{"compound": "MgCrON", "space_group": "P4/mmm", "method": "r²SCAN", "E_f [eV/atom]": -1.50}